Crystal	System	Functional	Remark	Result
amorphous indium gallium zinc oxide with an atomic ratio of In:Ga:Zn = 3:1:2	O atom (bonded to 2 In and 1 Zn; 2.48 Å from the defect) at interstitial H (charge -1; as a hydroxyl; nearest metals Ga at 2.4 Å, In at 2.6 Å, Zn at 2.7 Å, In at 2.7 Å and In at 2.9 Å)	HSE06 on r2SCAN geometries	such values missed their lab check; a learned potential made the glass; metals trap two of the electrons, and in HSE06 such forms are almost never as stable as charge +1; includes a lasting rearrangement of the glass	C_Q(¹⁷O) 5.70 MHz
InGaZnO4 with an amorphous structure	O atom (bonded to 1 In and 2 Ga; 3.86 Å from the defect) at an O vacancy holding two H (charge +2; as one H on metal and a hydroxyl; the missing O was bonded to 3 In and 1 Zn; nearest metals In at 1.8 Å, Zn at 2.0 Å, In at 2.4 Å, In at 2.6 Å and Ga at 3.5 Å)	HSE06 on r2SCAN geometries	such values missed their lab check; a learned potential made the glass; includes a lasting rearrangement of the glass	C_Q(¹⁷O) 4.88 MHz
amorphous indium gallium zinc oxide with an atomic ratio of In:Ga:Zn = 1:1:4	O atom (bonded to 1 In and 3 Zn; 3.34 Å from the defect) at an O vacancy holding one H (charge -1; as H on metal; the missing O was bonded to 1 Ga and 2 Zn; nearest metals Zn at 1.6 Å, Zn at 1.7 Å, Zn at 2.1 Å, Zn at 2.2 Å and Zn at 3.3 Å)	r²SCAN	such values missed their lab check; a learned potential made the glass; it may ionize in a larger cell; metals trap two of the electrons, and in HSE06 such forms are almost never as stable as charge +1; includes a lasting rearrangement of the glass	C_Q(¹⁷O) 2.43 MHz; EFG tensor asymmetry 0.29
amorphous In-Zn oxide (In:Zn = 5:1)	O atom (bonded to 1 In and 2 Zn; 3.29 Å from the defect) at interstitial H (charge +1; as a hydroxyl; nearest metals Zn at 2.6 Å, In at 2.7 Å, Zn at 2.8 Å, In at 2.9 Å and In at 3.2 Å)	r²SCAN	such values missed their lab check; a learned potential made the glass	C_Q(¹⁷O) 5.32 MHz; EFG tensor asymmetry 0.53
amorphous gallium zinc oxide with an atomic Ga:Zn ratio of 1:1	O atom (bonded to 2 Ga and 1 Zn; to 2 Ga and 2 Zn without the defect; 3.59 Å from the defect) at interstitial H (charge -1; as a hydroxyl; nearest metals Ga at 2.4 Å, Zn at 2.4 Å, Ga at 2.7 Å, Ga at 2.8 Å and Ga at 2.8 Å)	r²SCAN	such values missed their lab check; a learned potential made the glass; metals trap two of the electrons, and in HSE06 such forms are almost never as stable as charge +1; includes a lasting rearrangement of the glass	C_Q(¹⁷O) 3.11 MHz; EFG tensor asymmetry 0.08
amorphous In-Ga-Zn oxide (In:Ga:Zn = 1:1:2)	O atom (bonded to 1 In, 1 Ga and 2 Zn; 3.81 Å from the defect) at an O vacancy (charge +2; the missing O was bonded to 1 In and 3 Zn; nearest metals In at 2.1 Å, Zn at 2.3 Å, Zn at 2.5 Å, Zn at 2.8 Å and Ga at 3.4 Å)	r²SCAN	such values missed their lab check; a learned potential made the glass	C_Q(¹⁷O) -2.32 MHz; EFG tensor asymmetry 0.78
amorphous indium gallium zinc oxide with an atomic ratio of In:Ga:Zn = 4:2:3	O atom (of a hydroxyl; neighbours Zn at 1.89 Å (which has 4 O), Zn at 1.93 Å (4 O); H at 0.977 Å; 0.98 Å from the defect) at interstitial H (charge +1; as a hydroxyl; nearest metals Zn at 2.4 Å, Zn at 2.5 Å, Zn at 2.6 Å, In at 2.8 Å and In at 3.6 Å)	HSE06 on r2SCAN geometries	such values missed their lab check; a learned potential made the glass; includes a lasting rearrangement of the glass; the sign means little, as η is near 1	C_Q(¹⁷O) 5.84 MHz; EFG tensor asymmetry 0.99
amorphous indium gallium zinc oxide with an atomic ratio of In:Ga:Zn = 5:1:6	O atom (bonded to 1 Ga and 3 Zn at 1.87 to 2.14 Å), undefected host, quenched structure no. 3	LAK on r2SCAN geometries	such values missed their lab check; a learned potential made the glass; the sign means little, as η is near 1	C_Q(¹⁷O) -4.24 MHz
amorphous indium gallium zinc oxide with an atomic ratio of In:Ga:Zn = 1:3:6	O atom (bonded to 2 Ga and 2 Zn; 1.78 Å from the defect) at an O vacancy holding one H (charge -1; as H on metal; the missing O was bonded to 2 Ga and 2 Zn; nearest metals Ga at 1.3 Å, Zn at 1.8 Å, Zn at 2.0 Å, Zn at 3.1 Å and Ga at 3.6 Å)	HSE06 on r2SCAN geometries	such values missed their lab check; a learned potential made the glass; metals trap two of the electrons, and in HSE06 such forms are almost never as stable as charge +1; includes a lasting rearrangement of the glass	C_Q(¹⁷O) 2.78 MHz
Ga2O3 with an amorphous structure	O atom (bonded to 3 Ga; 2.81 Å from the defect) at an O vacancy holding one H (charge +1; as H on metal; the missing O was bonded to 3 Ga; nearest metals Ga at 1.7 Å, Ga at 1.8 Å, Ga at 2.4 Å, Ga at 3.0 Å and Ga at 3.1 Å)	r²SCAN	such values missed their lab check; a learned potential made the glass; includes a lasting rearrangement of the glass	C_Q(¹⁷O) 4.08 MHz; EFG tensor asymmetry 0.23
amorphous In-Ga-Zn oxide (In:Ga:Zn = 2:2:1)	O atom (bonded to 2 In, 1 Ga and 1 Zn at 1.85 to 2.28 Å), defect-free, quenched sample 3	r²SCAN	such values missed their lab check; a learned potential made the glass	C_Q(¹⁷O) 2.85 MHz; EFG tensor asymmetry 0.82
amorphous gallium zinc oxide with an atomic Ga:Zn ratio of 1:5	O atom (bonded to 1 Ga and 3 Zn at 1.91 to 2.03 Å), undefected host, quenched structure no. 1	r2SCAN with semicore states	such values missed their lab check; a learned potential made the glass	C_Q(¹⁷O) -1.82 MHz